Simulation summary

DFT (PBE) gives a neutral vacant As site (Va_As) in Sr₂TlAsI₂ (#187) (under +0.75% of biaxial strain in the (0001) plane (on the ordered crystal's own axes), 24-atom cell) (remark: doubtful) a net spin moment of the cell of 1 μB.